According to r2SCAN+rVV10//rev-vdW-DF2, CH2NH adsorbed on the Mo (111) facet (remark: the same calculation in rev-vdW-DF2 missed its lab check) has an adsorption energy E_ads (negative = bound) of -2.62 eV and a formation energy relative to CH4(g), NH3(g) and H2(g) of 0.06 eV.
At the r2SCAN+rVV10//rev-vdW-DF2 level, Sc(MeCp)3 adsorbed on Al/Sc-terminated Al3Sc(111) (remark: the same calculation in rev-vdW-DF2 missed its lab check) shows an adsorption energy E_ads (negative = bound) of -1.64 eV and a formation energy referenced to solid Sc and gas-phase CH4 and H2 of 16.78 eV.
According to rev-vdW-DF2//r2SCAN+rVV10, adsorbed CH4 on hydroxylated alpha-Al2O3(0001), 15.3 bridging OH/nm² (molecularly adsorbed at 0.73 per nm²) (remark: not checked against measurements) has an adsorption energy (negative if bound) of -0.15 eV.
At the r2SCAN+rVV10//rev-vdW-DF2 level, adsorbed H2 on NiSi(111) (mixed Ni/Si termination, 10.4 Si/nm² preadsorbed) (lateral cell area: 1.16 nm²) (remark: the same calculation in rev-vdW-DF2 missed its lab check on clean surfaces) shows an adsorption energy E_ads (negative = bound) of -0.07 eV and a coverage-induced change in adsorption energy from the clean surface (positive if weaker) of -0.01 eV.
According to ωB97M-V//r2SCAN+rVV10, AlCl3 on an AlN(0001) slab with 75% as many F as top Al atoms (molecularly adsorbed at 1.00 per nm²) (remark: not checked against measurements; partly dissociated, with a bond stretched by over 18%; the slab has an unscreened polarization field; counts from the monomer, though the vapour can be largely dimers; at best metastable, as a reacted form is lower in r2SCAN+rVV10; a bond of the surface opens) has an adsorption energy (negative if bound) of -3.66 eV.
According to HSE06-D3//r2SCAN+rVV10, EtSH adsorbed on bare bixbyite In2O3(111) (molecularly adsorbed at 0.56 per nm²) (remark: not checked against measurements; at best metastable, as a reacted form is lower in r2SCAN+rVV10) has an adsorption energy (negative if bound) of -1.07 eV.
At the RPBE-D3//r2SCAN+rVV10 level, O3 on the bare InP(110) surface (molecularly adsorbed at 0.68 per nm²) (remark: the same calculation in r2SCAN+rVV10 missed its lab check; at best metastable, as a reacted form is lower in r2SCAN+rVV10) shows an adsorption energy (negative if bound) of -0.95 eV.
According to optB88-vdW//rev-vdW-DF2, Al(CH3)2Cl adsorbed on the Rh (111) facet (remark: the same calculation in rev-vdW-DF2 missed its lab check; some starts fell apart, so it may be short-lived) has an adsorption energy E_ads (negative = bound) of -1.91 eV and an E_f (vs. Al(s), CH4(g), HCl(g), H2(g)) of -1.98 eV.
At the RPBE-D3//r2SCAN+rVV10 level, MoF6 on low-cristobalite SiO2(101) with OSiMe3 and OH densities of 2.4 and 2.4 per nm², respectively (molecularly adsorbed at 0.61 per nm²) (remark: not checked against measurements; one of several forms of this termination) shows an adsorption energy (negative if bound) of -0.27 eV.
According to RPBE-D3//r2SCAN+rVV10, atomic F on unsupported 1L MoS2 (areal density of adsorbates: 0.72 nm⁻²) (remark: not checked against measurements) has an adsorption energy (negative if bound) of -1.44 eV and an E_ads (vs. ½ F2) of -0.46 eV.
At the RPBE//rev-vdW-DF2 level, Hacac adsorbed on Si-terminated CoSi2(111) (Hacac: acetylacetone (enol)) (remark: the same calculation in rev-vdW-DF2 missed its lab check) shows an adsorption energy E_ads (negative = bound) of 0.54 eV and a formation energy relative to CH4(g), H2O(g) and H2(g) of 6.65 eV.
According to vdW-DF2, Zr(NMe2)4 adsorbed on bare Co(0001) (coverage 0.68 per nm², intact) (remark: the same calculation in r2SCAN+rVV10 missed its lab check) has an adsorption energy (negative if bound) of -1.08 eV.
At the r2SCAN+rVV10//rev-vdW-DF2 level, an adsorbed Cl atom on Si-terminated tetragonal MoSi2(112) in the presence of preadsorbed F (9.7 atoms nm⁻²) (lateral cell area: 1.24 nm²) (remark: the same calculation in rev-vdW-DF2 missed its lab check on clean surfaces; the surface itself rearranges; the layer rearranges into a higher form than its reference, and a lower one may exist; may include a further rebuilding of the surface) shows an adsorption energy E_ads (negative = bound) of -2.94 eV and a coverage-induced change in adsorption energy from the clean surface (positive if weaker) of 0.94 eV.
According to rev-vdW-DF2//r2SCAN+rVV10, HBr adsorbed at aminated monoclinic HfO2(001) (bridging NH2: 3.8 nm⁻², bridging OH: 3.8 nm⁻²) (molecularly adsorbed at 0.95 per nm²) (remark: not checked against measurements; the surface is metastable, as it has a lower form; at best metastable, as a reacted form is lower in r2SCAN+rVV10) has an adsorption energy (negative if bound) of -0.29 eV.
According to rev-vdW-DF2//r2SCAN+rVV10, SiH2I2 adsorbed on β-Si3N4(0001) with 6.0 F and 6.0 NH per nm² (coverage 0.67 per nm², intact) (remark: not checked against measurements) has an adsorption energy (negative if bound) of -0.39 eV.
At the rev-vdW-DF2//r2SCAN+rVV10 level, EtOH adsorbed on Si0.5Ge0.5(100)-(2×1), with one H on each dimer atom (coverage 0.82 per nm², intact) (remark: not checked against measurements; one random arrangement of the alloy) shows an adsorption energy (negative if bound) of -0.31 eV.
According to optB88-vdW//rev-vdW-DF2, C2H2 adsorbed on Al-terminated γ-TiAl(110) (remark: the same calculation in rev-vdW-DF2 missed its lab check) has an adsorption energy E_ads (negative = bound) of -2.60 eV and a ΔE_form (ref. CH4(g) and H2(g)) of 1.83 eV.
At the optB88-vdW//rev-vdW-DF2 level, AlF3* on Al/Ir-terminated IrAl(110) (remark: the same calculation in rev-vdW-DF2 missed its lab check) shows an adsorption energy E_ads (negative = bound) of -2.30 eV and a formation energy referenced to solid Al and gas-phase HF and H2 of -6.36 eV.
At the RPA@PBEsol//r2SCAN+rVV10 level, ZnEt2 adsorbed on bare anatase TiO2(101) (molecularly adsorbed at 0.52 per nm²) (remark: not checked against measurements) shows an adsorption energy (negative if bound) of -0.69 eV.
According to rev-vdW-DF2, RuO2 adsorbed on Ru/Si-terminated CsCl-type RuSi(110) (remark: this method missed its lab check; the surface itself rearranges) has an adsorption energy E_ads (negative = bound) of -4.96 eV and a formation energy referenced to solid Ru and gas-phase H2O and H2 of 1.07 eV.
At the HSE06-D3//r2SCAN+rVV10 level, TiCl4 adsorbed on Ge(110)-(1×1)-H with monolayer H termination of the top Ge atoms (molecularly adsorbed at 0.74 per nm²) (remark: not checked against measurements) shows an adsorption energy (negative if bound) of -0.50 eV.
According to RPBE-D3//r2SCAN+rVV10, Hf(NMe2)4 adsorbed on bare rutile SnO2(110) (molecularly adsorbed at 0.78 per nm²) (remark: not checked against measurements; the gap nearly closes, so it's sensitive to the cell and method; depends on the slab's thickness) has an adsorption energy (negative if bound) of -3.30 eV.
At the RPBE-D3//r2SCAN+rVV10 level, SiPh(OMe)3 adsorbed on amorphous Si2N2O with 1.7 NH2, 3.4 OH and 3.4 NH per nm² (coverage 0.85 per nm², intact) (remark: not checked against measurements; one small patch, and a learned potential made the glass; the surface is metastable, as it has a lower form) shows an adsorption energy (negative if bound) of -1.00 eV.
According to optB88-vdW//rev-vdW-DF2, CH3 adsorbate on Al3Ta(110), Al-terminated (remark: the same calculation in rev-vdW-DF2 missed its lab check) has an adsorption energy E_ads (negative = bound) of -2.14 eV and a ΔE_form (ref. CH4(g) and H2(g)) of 0.27 eV.
According to optB88-vdW//rev-vdW-DF2, SiH4 adsorbed on the Ru(0001) surface with 1.9 preadsorbed acetylacetonate ligands per nm² (1.59 nm² cell, acac: acetylacetonate) (remark: the same calculation in rev-vdW-DF2 missed its lab check on clean surfaces; an adsorbed state may be short-lived; it may split as it lands) has an adsorption energy E_ads (negative = bound) of -0.86 eV.
At the r2SCAN+rVV10 level, Cl2 on hydroxylated monoclinic ZrO2(-111) with 4.5 bridging OH per nm² (molecularly adsorbed at 0.75 per nm²) (remark: not checked against measurements; at best metastable, as a reacted form is lower in r2SCAN+rVV10; a bond of the surface opens) shows an adsorption energy (negative if bound) of -0.93 eV.
At the r2SCAN+rVV10//rev-vdW-DF2 level, RuF4 adsorbate on RuAl(100), Al-terminated (remark: the same calculation in rev-vdW-DF2 missed its lab check) shows an adsorption energy E_ads (negative = bound) of -8.49 eV and a formation energy referenced to solid Ru and gas-phase HF and H2 of -4.92 eV.
According to RPBE-D3//r2SCAN+rVV10, Ru(EtCp)2 adsorbed on bare Cu2O(111) (molecularly adsorbed at 0.81 per nm²) (remark: not checked against measurements; the surface is metastable, as it has a lower form) has an adsorption energy (negative if bound) of -1.81 eV.
At the RPBE-D3//r2SCAN+rVV10 level, atomic H adsorbed on fluorinated MgO(111), with 13.1 bridging F per nm² (areal density of adsorbates: 1.09 nm⁻²) (remark: not checked against measurements) shows an adsorption energy (negative if bound) of -0.04 eV and an E_ads (vs. ½ H2) of 2.25 eV.
At the RPA@PBEsol//r2SCAN+rVV10 level, SiMe3(NMe2) adsorbed on bare cubic TaN(100), distorted (molecularly adsorbed at 0.65 per nm²) (remark: not checked against measurements; the thin slab distorts; the surface is metastable, as it has a lower form; at best metastable, as a reacted form is lower in r2SCAN+rVV10) shows an adsorption energy (negative if bound) of -1.07 eV.
At the RPBE-D3//r2SCAN+rVV10 level, chlorine adatom on the clean GaSb (110) surface (areal density of adsorbates: 0.63 nm⁻²) (remark: the same calculation in r2SCAN+rVV10 missed its lab check; a self-trapped state could be lower; the gap nearly closes, so it's sensitive to the cell and method) shows an adsorption energy (negative if bound) of -2.91 eV and an E_ads (vs. ½ Cl2) of -1.61 eV.
At the RPA@PBEsol//r2SCAN+rVV10 level, AlMe3 adsorbed on fluorinated wurtzite ZnO(10-10), with 11.9 F per nm² (coverage 0.75 per nm², intact) (remark: not checked against measurements; counts from the monomer, though the vapour can be largely dimers; the surface is metastable, as it has a lower form; a bond of the surface opens) shows an adsorption energy (negative if bound) of -1.28 eV.